Computed values

| Compound | Space group | Theory | Density [g/cm³] | Energy above competing phases [meV/atom] | Cohesive energy [eV/atom] |
|---|---|---|---|---|---|
| SrCaGa4O8 (strontium calcium gallium oxide) | Imm2, #44 | DFT-r2SCAN | 4.69 | 13 | 5.12 |